{"formula": "pseudomorphic W on bare cubic TaN(100)", "xc": "r²SCAN+rVV10", "remark": "this method missed its lab check on wetting; depends on the slab's thickness, as the crystal is unstable; a soft, vacancy-free slab, unlike the real crystal; the slab's layers can slide, which moves energies by 0.2 eV", "energy per atom to add ML 1, referenced to strain-free bulk metal (negative if wetting) [eV]": 1.83, "change in surface energy on adding the first monolayer, relative to the bulk metal [J/m^2]": 3.04, "−E_ads per atom for the first monolayer, relative to free atoms (positive = bound) [eV]": 6.52}
{"formula": "amorphous InGaZnO4", "case": "O atom (neighbours Ga at 1.82 Å (which has 4 O), Ga at 1.84 Å (4 O), Zn at 2.05 Å (6 O); 2.88 Å from the defect) at an O vacancy (charge 0; the missing O was bonded to 2 Ga and 1 Zn; nearest metals Ga at 1.1 Å, Zn at 2.1 Å, Ga at 2.8 Å, Ga at 3.0 Å and Ga at 3.2 Å)", "xc": "r²SCAN ΔSCF", "remark": "not checked against measurements; a learned potential made the glass", "O 1s core-level shift (CLS) from the mean O binding energy in the pristine film [eV]": 0.12}
{"formula": "a-Al2O3 with a surface OH coverage of 7.2 per nm²", "case": "(dimethylamino)dimethyl(3,3,3-trifluoropropyl)silane adsorbed, 1.11 nm² supercell, gas pressure 10 Pa", "xc": "transition-state theory on HSE06-D3(BJ)//r²SCAN+rVV10", "remark": "not checked against measurements; one patch of a glass that a learned potential made; the slab has a lower form", "log10(equilibrium coverage) of the molecularly adsorbed species at 250 °C, as a fraction of sites and with reactions neglected": -5.4}
{"formula": "clean TiN(100)", "case": "reaction MoF6 → MoF5* + F* at a full inhibitor layer of pyridine (bound by pyridine → C5H4N* + ½ H2; 4.5 per nm²), 1.78 nm² supercell, gas pressure 10 Pa", "xc": "transition-state theory on r²SCAN+rVV10", "remark": "not checked against measurements; each molecule is taken to wait as the bound ion; from a constrained structure, not a true saddle; its electronic state is in doubt; the adsorbed precursor is ionized, so this holds only at about one per cell; the top may be a constrained point on the way into the layer; with estimated vibrations", "Arrhenius activation energy of the reaction from the adsorbed state at 400 °C [eV]": 0.76, "log10(A / s⁻¹) for the reaction from the adsorbed state at 400 °C": 12.1, "log10 k_fwd (k_fwd in s⁻¹, adsorbed reactant) at 400 °C": 6.4, "log10 of the forward rate per site in s⁻¹ at 400 °C, ignoring the reverse reaction": 4.1}
{"formula": "In2O3 in the amorphous phase", "case": "O atom (neighbours In at 2.08 Å (which has 5 O), In at 2.14 Å (6 O), In at 2.18 Å (6 O), In at 2.41 Å (6 O)), non-defective cell, melt-quench realization 1", "xc": "r²SCAN ΔSCF", "remark": "not checked against measurements; a learned potential made the glass", "O 1s core-level shift (CLS) from the mean O binding energy in the pristine film [eV]": 0.77}
{"formula": "non-crystalline In–Ga–Zn oxide with [In]:[Ga]:[Zn] = 3:1:2", "case": "O atom (bonded to 3 In and 1 Zn; 3.58 Å from the defect) at an O vacancy holding one H (charge -1; as H on metal; the missing O was bonded to 3 In and 1 Zn; nearest metals Zn at 1.7 Å, In at 2.1 Å, In at 2.4 Å, In at 2.5 Å and In at 3.5 Å)", "xc": "HSE06 on r²SCAN geometries", "remark": "such values missed their lab check; a learned potential made the glass; it may ionize in a larger cell; metals trap two of the electrons, and in HSE06 such forms are almost never as stable as charge +1; the sign means little, as η is near 1", "electric quadrupole coupling constant C_Q of the O-17 nucleus [MHz]": -1.26}
{"formula": "cyclo[C(CH2CH3)(SiCl)CHCHCHCH] adsorbed on Si-terminated IrSi(011) (axes b < a < c)", "xc": "RPBE//rev-vdW-DF2", "remark": "the same calculation in rev-vdW-DF2 missed its lab check", "formation energy relative to CH4(g), SiH4(g), HCl(g) and H2(g) [eV]": 6.74}
{"formula": "Bi at the Σ5 symmetric tilt grain boundary on the (210) plane with [001] tilt axis in fcc Al", "case": "one impurity atom per 0.89 nm²", "xc": "GGA-PBEsol", "remark": "the same calculation in r2SCAN missed its lab check", "min E_seg vs. substitutional solute in bulk Al (E_seg < 0: segregation favored) [eV]": -1.11}
{"formula": "atomic O adsorbed on α-cristobalite SiO2(101) with 2.4 OSiMe3 and 2.4 OH per nm²", "case": "coverage 0.61 per nm²", "xc": "rev-vdW-DF2//r²SCAN+rVV10", "remark": "not checked against measurements; distant slab atoms move, so it may depend on the cell's size; one of several forms of this termination; at best metastable, as a reacted form is lower in r2SCAN+rVV10; a bond of the surface opens", "adsorption energy, negative when adsorption is favourable [eV]": -1.94, "energy of adsorption from half an isolated O2 molecule [eV]": 1.14}
{"formula": "reaction Ir(MeCp)* + O* → Ir* + cyclo[C(CH3)(O)CHCHCHCH]* on Ir(211)", "xc": "harmonic transition-state theory on RPBE//rev-vdW-DF2", "remark": "the saddle is only one stage's, and another may be higher; the barrier may be too low, as DFT didn't follow the whole path; DFT didn't follow the whole path", "log10 of the forward rate constant in site⁻¹ s⁻¹ at 200 °C and unit coverages": -22.6, "log10 of the forward rate constant in site⁻¹ s⁻¹ at 300 °C and unit coverages": -16.5, "log10 of the forward rate constant in site⁻¹ s⁻¹ at 400 °C and unit coverages": -12.3, "log10 of the reverse rate constant in s⁻¹ at 300 °C, per site at unit coverages": -5.4}
{"formula": "electron-impact fragmentation of C2H5Br gas into the cation C2H5⁺ and the atomic anion Br⁻", "case": "parent molecule: bromoethane", "xc": "ωB97M-V//ωB97X-D3(BJ)", "remark": "not checked against measurements", "E_th (thermochemical, 0 K) [eV]": 7.67}
{"formula": "ZrSiO4", "sg": "I41/amd", "case": "interstitial H, in its lowest form at each charge", "xc": "DD-r²SCAN", "remark": "not checked against measurements", "lowest of the three principal elastic dipole components, charge -1, Fermi level pinned to the VBM (positive = lattice dilation) [eV]": -3.0, "intermediate principal value of the elastic dipole tensor (positive = expansive) for charge state -1, Fermi level at the VBM [eV]": 4.3, "most positive principal value of the elastic dipole tensor for charge state -1, Fermi level pinned at the VBM (positive for an expansive defect) [eV]": 13.8}